Computed values

When Si4CSn3 (Pm) (+0.8% uniaxial strain parallel to [100]) is calculated with LDA, the electronic density of states near the Fermi level (within about 0.2 eV) is 0.219 states/eV per atom.